r2SCAN meta-GGA run on Sc2O (scandium oxide) (space group P-3m1) finished: volume = 15.4 Å³/atom
HSE06 (on a learned potential's structures, which DFT didn't relax again where its forces were small, with any size correction from that potential's own relaxations, and in HSE06's lattice) run on PbNi(BO3)2 (space group R-3) (remark: here with no correction for the supercell's size) finished: migration barrier for O by vacancies along the easiest path, by HSE06 = 1.19 eV
r2SCAN meta-GGA run on intermetallic HfIrGa (space group P-62m) finished: density = 14.64 g/cm³, energy above competing phases = -69 meV/atom, cohesive energy = 6.37 eV/atom, states at Fermi level = 0.31 per eV per atom
the study of a defect (r²SCAN+rVV10, along one configuration coordinate) run on ordered CdTe0.25Se0.75 (space group Pmm2), substitutional copper impurity at the cadmium site finished: width of the defect's emission band at half its height, at 300 K = 0.20 eV
r2SCAN meta-GGA run on FeSi-type ZrSb, (100) surface plane finished: work function = 4.06 eV
r2SCAN meta-GGA run on Fe9Al15O32 (iron aluminum oxide) (space group C2/m), neutral vacancy on the aluminum sublattice, Al-rich finished: defect formation energy = 3.72 eV
r2SCAN meta-GGA run on Hf2Zr2C3 (hafnium zirconium carbide) (space group C2/c) finished: bulk modulus = 183 GPa
r2SCAN meta-GGA run on AgCuCdSiS4 (space group Pc) finished: electronic permittivity by r2SCAN = 6.31
r2SCAN meta-GGA run on intermetallic Mn3Pd12Ga (space group P4mm) finished: density = 10.57 g/cm³, energy above competing phases = 12 meV/atom, cohesive energy = 4.24 eV/atom, states at Fermi level = 0.80 per eV per atom
r2SCAN meta-GGA run on BiNbO4 (bismuth niobium oxide) (space group Cmc21) finished: energy of formation = -2.28 eV/atom
r²SCAN+U run on Fe8(AsO4)(PO4)7 (space group P1) finished: shear modulus = 13 GPa, Young's modulus = 24 GPa
r2SCAN meta-GGA run on Ta3O8 (tantalum oxide) (space group Pmma), (201) surface plane finished: work function = 7.38 eV